DFT results

With LAK on r2SCAN geometries, we obtain for an In atom (bonded to 6 O at 2.05 to 2.45 Å) in amorphous In-Ga oxide (In:Ga = 3:1) (defect-free, quenched sample 7) (remark: such values missed their lab check, which had only other elements; a learned potential made the glass) a ¹¹⁵In quadrupolar coupling constant C_Q of -228 MHz.

With DFT (r2SCAN), we obtain for an In atom (bonded to 5 O; 3.99 Å from the defect) at an O vacancy with one H 3.6 Å away (charge -1; as H on metal; the missing O was bonded to 2 In, 1 Ga and 1 Zn; the metals nearest to the vacant site are Zn at 1.8 Å, In at 1.8 Å, Zn at 2.5 Å, In at 2.7 Å and In at 3.5 Å) in amorphous InGaZnO_x (In/Ga/Zn molar ratio 4/1/1) (remark: such values missed their lab check, which had only other elements; a learned potential made the glass; it may ionize in a larger cell; metals trap two of the electrons, and in HSE06 such forms are almost never as stable as charge +1) a ¹¹⁵In quadrupolar coupling constant C_Q of -258 MHz and an asymmetry parameter of the nuclear quadrupole interaction of 0.86.

Calculations on an In atom (bonded to 6 O; 2.44 Å from the defect) at an O vacancy holding one H (charge +1; as H on metal; the missing O was bonded to 4 In; nearest metals In at 2.0 Å, In at 2.4 Å, In at 2.4 Å, In at 2.9 Å and In at 3.4 Å) in a-InZnO (In:Zn = 5:1) with HSE06 on r2SCAN geometries (remark: such values missed their lab check, which had only other elements; a learned potential made the glass) yield a ¹¹⁵In quadrupolar coupling constant C_Q of 184 MHz.

With HSE06 on r2SCAN geometries, we obtain for an In atom (bonded to 5 O; to 4 O without the defect; 2.63 Å from the defect) at an O vacancy holding one H (charge -1; as H on metal; the missing O was bonded to 1 In and 2 Ga; nearest metals Ga at 2.0 Å, Ga at 2.2 Å, In at 2.3 Å, In at 2.8 Å and In at 3.5 Å) in amorphous In-Ga oxide (In:Ga = 1:1) (remark: such values missed their lab check, which had only other elements; a learned potential made the glass; metals trap two of the electrons, and in HSE06 such forms are almost never as stable as charge +1; includes a lasting rearrangement of the glass) a ¹¹⁵In quadrupolar coupling constant C_Q of -327 MHz.

With DFT (r2SCAN), we obtain for an In atom (bonded to 6 O; 3.98 Å from the defect) at interstitial H (charge -1; as H on metal; nearest metals Zn at 1.7 Å, In at 1.9 Å, In at 2.7 Å, In at 3.3 Å and Ga at 3.3 Å) in amorphous InGaZnO_x (In/Ga/Zn molar ratio 5/1/3) (remark: such values missed their lab check, which had only other elements; a learned potential made the glass; usually not the lowest form at this charge) a ¹¹⁵In quadrupolar coupling constant C_Q of 92 MHz and an asymmetry parameter of the nuclear quadrupole interaction of 0.76.

Calculations on an In atom (bonded to 6 O; 2.73 Å from the defect) at two interstitial H from a split H2 (charge 0; as one H on metal and a hydroxyl; the metals nearest to either H are In at 1.9 Å, In at 2.0 Å, In at 2.5 Å, In at 2.6 Å and In at 2.7 Å) in amorphous In-Ga-Zn oxide (In:Ga:Zn = 10:1:1) with LAK on r2SCAN geometries (remark: such values missed their lab check, which had only other elements; a learned potential made the glass) yield a ¹¹⁵In quadrupolar coupling constant C_Q of 232 MHz.

Calculations on an In atom (bonded to 5 O; 3.82 Å from the defect) at an O vacancy holding one H (charge +1; as H on metal; the missing O was bonded to 2 In and 1 Ga; nearest metals Ga at 1.7 Å, In at 2.1 Å, In at 2.3 Å, Ga at 3.4 Å and Ga at 3.5 Å) in a-InGaO (In:Ga = 1:2) with LAK on r2SCAN geometries (remark: such values missed their lab check, which had only other elements; a learned potential made the glass) yield a ¹¹⁵In quadrupolar coupling constant C_Q of 148 MHz.

With DFT (r2SCAN), we obtain for an In atom (bonded to 6 O; 3.33 Å from the defect) at interstitial H (charge -1; as H on metal; nearest metals In at 1.8 Å, Ga at 1.9 Å, Zn at 2.5 Å, Zn at 3.2 Å and In at 3.3 Å) in amorphous In-Ga-Zn oxide (In:Ga:Zn = 2:1:3) (remark: such values missed their lab check, which had only other elements; a learned potential made the glass; usually not the lowest form at this charge; includes a lasting rearrangement of the glass) a ¹¹⁵In quadrupolar coupling constant C_Q of -192 MHz and an asymmetry parameter of the nuclear quadrupole interaction of 0.72.

Calculations on an In atom (bonded to 6 O at 2.07 to 2.50 Å) in amorphous In-Ga-Zn oxide (In:Ga:Zn = 3:2:1) (defect-free, quenched sample 6) with LAK on r2SCAN geometries (remark: such values missed their lab check, which had only other elements; a learned potential made the glass) yield a ¹¹⁵In quadrupolar coupling constant C_Q of -254 MHz.

With HSE06 on r2SCAN geometries, we obtain for an In atom (bonded to 6 O; 3.34 Å from the defect) at an O vacancy with one H 3.4 Å away (charge -1; as H on metal; the missing O was bonded to 3 In and 1 Zn; the metals nearest to the vacant site are In at 1.7 Å, Zn at 2.0 Å, Zn at 2.2 Å, Zn at 2.7 Å and Zn at 3.0 Å) in a-InZnO (In:Zn = 1:3) (remark: such values missed their lab check, which had only other elements; a learned potential made the glass; it may ionize in a larger cell; metals trap two of the electrons, and in HSE06 such forms are almost never as stable as charge +1) a ¹¹⁵In quadrupolar coupling constant C_Q of 149 MHz.

With LAK on r2SCAN geometries, we obtain for an In atom (bonded to 6 O; 3.44 Å from the defect) at an O vacancy with one H 2.3 Å away (charge -1; as H on metal; the missing O was bonded to 1 In and 3 Zn; the metals nearest to the vacant site are In at 1.5 Å, Zn at 1.7 Å, Zn at 1.9 Å, Zn at 2.4 Å and Zn at 3.4 Å) in a-InZnO (In:Zn = 1:1) (remark: such values missed their lab check, which had only other elements; a learned potential made the glass; it may ionize in a larger cell; metals trap two of the electrons, and in HSE06 such forms are almost never as stable as charge +1) a ¹¹⁵In quadrupolar coupling constant C_Q of 253 MHz.

Calculations on an In atom (bonded to 4 O; 3.51 Å from the defect) at an O vacancy (charge 0; the missing O was bonded to 1 In, 1 Ga and 2 Zn; nearest metals Ga at 1.6 Å, Zn at 1.7 Å, In at 2.1 Å, Zn at 2.6 Å and Ga at 3.3 Å) in amorphous InGaZnO_x (In/Ga/Zn molar ratio 1/1/4) with DFT (r2SCAN) (remark: such values missed their lab check, which had only other elements; a learned potential made the glass) yield a ¹¹⁵In quadrupolar coupling constant C_Q of -188 MHz and an asymmetry parameter of the nuclear quadrupole interaction of 0.67.

Calculations on an In atom (bonded to 5 O; to 4 O without the defect; 3.88 Å from the defect) at an O vacancy (charge +2; the missing O was bonded to 2 In and 1 Zn; nearest metals Zn at 1.5 Å, In at 2.1 Å, Zn at 2.7 Å, In at 2.9 Å and Zn at 3.1 Å) in a-InZnO (In:Zn = 2:1) with LAK on r2SCAN geometries (remark: such values missed their lab check, which had only other elements; a learned potential made the glass) yield a ¹¹⁵In quadrupolar coupling constant C_Q of -357 MHz.

With LAK on r2SCAN geometries, we obtain for an In atom (bonded to 5 O at 2.09 to 2.29 Å) in amorphous InGaZnO_x (In/Ga/Zn molar ratio 2/3/1) (defect-free, quenched sample 7) (remark: such values missed their lab check, which had only other elements; a learned potential made the glass) a ¹¹⁵In quadrupolar coupling constant C_Q of -130 MHz.

Calculations on an In atom (with a share of the trapped electrons; neighbours O at 2.15, 2.19, 2.22 and 2.33 Å; nearest metal Ga at 2.68 Å; 4.92 Å from the defect) at an O vacancy holding one H (charge -1; as H on metal; the missing O was bonded to 1 In, 2 Ga and 1 Zn; nearest metals Zn at 1.9 Å, Ga at 1.9 Å, In at 2.5 Å, Ga at 2.9 Å and Ga at 3.1 Å) in amorphous form of InGaZnO₄ with HSE06 on r2SCAN geometries (remark: such values missed their lab check, which had only other elements; a learned potential made the glass; it may ionize in a larger cell; metals trap two of the electrons, and in HSE06 such forms are almost never as stable as charge +1; includes a lasting rearrangement of the glass) yield a ¹¹⁵In quadrupolar coupling constant C_Q of 179 MHz and an asymmetry parameter of the nuclear quadrupole interaction of 0.71.

Calculations on an In atom (bonded to 5 O and 1 H; to 6 O without the defect; 1.93 Å from the defect) at an O vacancy holding two H (charge 0; as two H on metals; the missing O was bonded to 3 In; nearest metals In at 1.9 Å, In at 2.1 Å, In at 2.3 Å, In at 3.1 Å and Ga at 3.4 Å) in amorphous InGaZnO_x (In/Ga/Zn molar ratio 2/1/1) with DFT (r2SCAN) (remark: such values missed their lab check, which had only other elements; a learned potential made the glass) yield a ¹¹⁵In quadrupolar coupling constant C_Q of -102 MHz and an asymmetry parameter of the nuclear quadrupole interaction of 0.52.

Calculations on an In atom (bonded to 5 O; to 6 O without the defect; 3.57 Å from the defect) at interstitial H (charge -1; as H on metal; nearest metals Zn at 1.6 Å, Zn at 1.7 Å, Zn at 3.2 Å, Zn at 3.2 Å and Zn at 3.2 Å) in a-InZnO (In:Zn = 1:2) with DFT (r2SCAN) (remark: such values missed their lab check, which had only other elements; a learned potential made the glass; usually not the lowest form at this charge; the sign means little, as η is near 1) yield a ¹¹⁵In quadrupolar coupling constant C_Q of -216 MHz and an asymmetry parameter of the nuclear quadrupole interaction of 0.94.

With LAK on r2SCAN geometries, we obtain for an In atom (bonded to 6 O at 2.15 to 2.38 Å) (the lower in coupling of 2 such) in amorphous In2O3 (defect-free, quenched sample 5) (remark: such values missed their lab check, which had only other elements; a learned potential made the glass) a ¹¹⁵In quadrupolar coupling constant C_Q of -171 MHz.

Calculations on an In atom (bonded to 6 O at 2.08 to 2.44 Å) (the lower in coupling of 2 such) in a-InGaO (In:Ga = 2:1) (defect-free, quenched sample 6) with r2SCAN with semicore states (remark: such values missed their lab check, which had only other elements; a learned potential made the glass) yield a ¹¹⁵In quadrupolar coupling constant C_Q of 264 MHz.

Calculations on an In atom (bonded to 6 O; 2.99 Å from the defect) at interstitial H (charge +1; as a hydroxyl; nearest metals In at 2.6 Å, Ga at 2.7 Å, In at 2.7 Å, In at 2.9 Å and In at 3.0 Å) in amorphous InGaZnO_x (In/Ga/Zn molar ratio 3/1/1) with HSE06 on r2SCAN geometries (remark: such values missed their lab check, which had only other elements; a learned potential made the glass) yield a ¹¹⁵In quadrupolar coupling constant C_Q of 134 MHz.

Calculations on an In atom (bonded to 6 O; 2.62 Å from the defect) at interstitial H (charge -1; as H on metal; nearest metals Zn at 1.6 Å, In at 2.1 Å, In at 2.6 Å, In at 3.0 Å and In at 3.4 Å) in amorphous InGaZnO_x (In/Ga/Zn molar ratio 2/1/2) with DFT (r2SCAN) (remark: such values missed their lab check, which had only other elements; a learned potential made the glass; usually not the lowest form at this charge) yield a ¹¹⁵In quadrupolar coupling constant C_Q of 235 MHz and an asymmetry parameter of the nuclear quadrupole interaction of 0.27.

Calculations on an In atom (bonded to 4 O; to 5 O without the defect; 2.27 Å from the defect) at an O vacancy (charge 0; the missing O was bonded to 3 In; nearest metals In at 1.9 Å, In at 1.9 Å, In at 2.3 Å, Zn at 3.5 Å and Zn at 3.5 Å) in amorphous InGaZnO_x (In/Ga/Zn molar ratio 3/1/2) with HSE06 on r2SCAN geometries (remark: such values missed their lab check, which had only other elements; a learned potential made the glass) yield a ¹¹⁵In quadrupolar coupling constant C_Q of -178 MHz.